Simulation summary

Crystal, Symmetry, System, Method, Remark, Result
SrAgVO4, No. 11, "neutral Vac(Sr), 28-atom cell", PBEsol, -, mean outward shift of the defect site's first shell of neighbours 0.396 Å; largest shift of a host atom 1.107 Å
SnGeBi2Se5, No. 8, -, rSCAN, doubtful: it includes the strain energy of another functional's geometry, formation energy -0.34 eV per atom
SrIr2As2, No. 139, "Al(As), 1 in 10", r²SCAN, -, lattice constant a 4.088 Å; lattice constant c 11.87 Å; mean distance from the doped site to its 4 nearest neighbours 2.450 Å; change in volume per atom -1.573 %
(010)-oriented BaSrCrO4 surface, No. 11, 11.5 Å film, HISS, -, computed band gap 4.10 eV
Zr2CuS4, I41/amd, "Cd substituting for Cu, 1 in 4", PBEsol, -, substitution energy 0.52 eV
(11-20)-oriented strontium zincate surface, No. 166, 7.6 Å film, PBEsol, -, surface energy 0.54 J/m²
sodium azide, No. 166, "neutral O(i), 32-atom cell", HSE06, -, computed widest gap near the Fermi level 2.634 eV; computed gap between filled and empty levels 2.634 eV; net spin moment of the cell 2 μB; largest spin moment on one atom 0.576 μB
Be5Zn5S8Te2, No. 8, "Au(Zn) (site 3 of 5), 1 in 10", MS-B86bl, doubtful: it includes the strain energy of another functional's geometry, substitution energy 2.03 eV
Sc4RuAg, No. 123, "neutral V(Sc) (next to 4 Ag and 9 Sc), 24-atom cell", HISS, -, density of states within about 0.4 eV of the Fermi level 0.542 states/eV per atom
Nb4W2SiGe3, No. 38, -, revTPSS, doubtful: it includes the strain energy of another functional's geometry, energy of mixing from Nb2WSi2 and Nb2WGe2 in the P4/mbm structure 0.515 meV/atom
ZrH2S2, C2/m, -, r2SCAN+D3(BJ), doubtful, lattice constant a 6.358 Å; lattice constant c 8.297 Å
(001)-oriented Zn4Ga5Al2 surface, No. 12, 12.1 Å film, N12, -, density of states within about 0.2 eV of the Fermi level 0.377 states/eV per atom